Calculated properties

formula  space group  system  theory  result
gold vanadium selenide Au₃VSe₄  No. 215  Se-site S (S_Se), 1 in every 16 substituted  RS-DDH  theoretical largest eigenvalue gap in the neighborhood of the Fermi level 1.251 eV; theoretical energy separation between the highest filled and lowest empty states 1.251 eV
MnCu₂GeS₄  No. 42  -  r2SCAN  magnetic moment 0.62 μB per atom